ωB97X-D3(BJ) run on gas-phase reaction MoCl3F3 + HCl → MoCl4F2 + HF finished: Mo-F distance (reacting bond in the first reactant) = 1.84 Å, Mo-F Mayer bond order (reacting bond in the first reactant) = 0.95, Hirshfeld charge on the Mo in the first reactant = 0.92 e, H-Cl distance (reacting bond in the second reactant) = 1.28 Å, H-Cl Mayer bond order (reacting bond in the second reactant) = 0.99
ωB97X-D3(BJ) run on the reactant complex of the gas-phase protolysis Mo(NH2)2F4 + NH3 → Mo(NH2)3F3 + HF, singlet finished: Mo-F distance (bond that the reaction breaks) = 1.94 Å, Mo-F Mayer bond order (bond that the reaction breaks) = 0.75, H-N distance (bond that the reaction breaks) = 1.01 Å, H-N Mayer bond order (bond that the reaction breaks) = 0.96, Mo-N distance (bond that the reaction forms) = 2.29 Å, Mo-N Mayer bond order (bond that the reaction forms) = 0.51